First-principles data

amorphous SiO2 with 4.1 OH/nm², band of the Hf-Cl stretch of Cl bonded to Hf (mixed with the torsion of OH bonded to Si; 2 modes per cell) at the reacting site after the step O-H* + HfCl4 → O-HfCl3* + HCl, supercell cross-section 1.5 nm²; r2SCAN+rVV10 (remark: such values missed their lab check in r2SCAN+rVV10; one small patch, and a learned potential made the glass; the product may have lower forms; less sure, as it couples to atoms that were held); intensity-weighted centroid of the harmonic frequencies 393 cm^-1; harmonic freq. (deuterated, H → D) 356 cm^-1
CuAu-I ordered GaInAs2, Be_Ga-Si_In complex, In and Ga in alternate (001) planes (the real alloy is mostly random), charge 0, C1 symmetry, local vibrational mode: the 4th highest of 6; r2SCAN; harmonic vibrational frequency 355 cm^-1; ω_harm (defect ²⁸Si → ³⁰Si) 346 cm^-1
TaN(100) (cubic, clean, distorted), Cl atom (bonded to Ta of the surface) of reacted SiH3Cl (split into SiH2 (on N and Ta), H (on Ta) and Cl (on Ta)), adsorption density 0.65 nm⁻²; PBEsol ΔSCF on r2SCAN+rVV10 geometries (remark: its lab check passed, but had no case like this; the thin slab distorts; the surface is metastable, as it has a lower form; the slab is probably too thin, so it may be 0.4 eV off; other products may be lower); Cl 2p3/2 BE (vs. EF, one-point calibration to experiment) 198.42 eV
*Al(C2H5)Cl2 → *AlCl2 + *C2H5 on the Al-terminated (10-11) facet of Ni2Al3; r2SCAN+rVV10//rev-vdW-DF2 (remark: this method puts whole depositions too far uphill); ΔE of reaction with adsorbates at infinite separation 0.32 eV
Ta5N6 (P6_3/mcm, #193), Ti_Ta, energetically preferred site among the inequivalent ones; optB86b-vdW on r2SCAN geometries (remark: not checked against measurements); defect formation energy of dissolved Ti, chemical potentials fixed by bulk Ti and bulk Ta -1.71 eV
reaction Ti(Cp)* + H* → Ti* + CpH* on Si/Ti-terminated C54-TiSi2(131) (axes a < b < c); rev-vdW-DF2 (remark: this method puts whole depositions too far uphill); ΔE of reaction with adsorbates at infinite separation 1.49 eV
bare Mo(110), C atom (in C14H20HfO; bonded to 3 H and Hf, and to 2 Mo of the surface) of reacted Hf(MeCp)2Me(OMe) (rearranged), coverage 0.65 per nm²; r2SCAN on r2SCAN+rVV10 geometries (remark: other products may be lower); Q_Bader of C (ground state) -0.54 e; final-state partial charge on C from Bader analysis, including the charge of the core hole -1.22 e; Bader electrons gained by the adsorbate upon core-hole creation (overestimates the charge transfer) 0.70
4H-SiC (P6_3mc, #186), N_C-O_C complex, h and k C sites, moment 1 μB for q = 0 and 0 μB for q = -1, metastable structure for q = -1; r2SCAN (remark: one charge is never the lowest (negative U); one charge would lose its carrier to a band; such values missed their lab check); E_rel (q = 0, from the q = -1 geometry) 0.90 eV; Huang–Rhys factor on the q = 0 potential energy surface, starting from the q = -1 structure 25; effective vibrational energy ħΩ of the charge 0 state along the 0/-1 configuration coordinate 34 meV; effective vibrational energy ħΩ of the charge -1 state along the 0/-1 configuration coordinate 29 meV; emission linewidth at 0 K for hole capture by the -1 charge state 0.45 eV
amorphous In-Ga-Zn oxide (In:Ga:Zn = 2:3:1), O atom (bonded to 3 Ga; 3.47 Å from the defect) at interstitial H (charge +1; as a hydroxyl; nearest metals Ga at 2.4 Å, Ga at 2.5 Å, In at 2.7 Å, Ga at 2.9 Å and Ga at 3.0 Å); HSE06 on r2SCAN geometries (remark: such values missed their lab check; a learned potential made the glass); ¹⁷O C_Q 4.12 MHz
Ge(110) with a monolayer of H (one on each outermost Ge atom), etch step (*Ge)(*GeH)2GeF + HF(g) + HF(g) → (*GeH)2GeF2 + *GeH + HF(g) (HF breaking the Ge-Ge back bond, with a second HF as the proton's relay), supercell cross-section 1.36 nm²; RPBE//r2SCAN+rVV10 (remark: r2SCAN+rVV10 missed its lab check on barriers; the relay never takes the proton); Ea (from the adsorbed state) 1.89 eV; transition-state energy relative to the separated reactants 1.41 eV; backward barrier from the surface-bound products 1.41 eV
a-InGaZnO (In:Ga:Zn = 3:1:1), O atom (bonded to 2 In and 1 Ga; to 3 In and 1 Ga without the defect; 3.71 Å from the defect) at interstitial H (charge -1; as a hydroxyl; nearest metals Ga at 2.4 Å, Zn at 2.5 Å, In at 2.6 Å, In at 2.8 Å and In at 2.9 Å); r2SCAN (remark: such values missed their lab check; a learned potential made the glass; it may ionize in a larger cell; metals trap two of the electrons, and in HSE06 such forms are almost never as stable as charge +1; includes a lasting rearrangement of the glass); ¹⁷O C_Q 2.87 MHz; asymmetry parameter η of the electric field gradient tensor 0.87
bixbyite Y2O3, B_i; HSE06 (remark: a lower state may be missing; a charge may not be stable; the carriers may be the host's own; the host's gap may be too narrow; this method missed its lab check); (−2/−3) defect level above the top of the valence band 5.51 eV; (−2/−3) defect level below the bottom of the conduction band 0.14 eV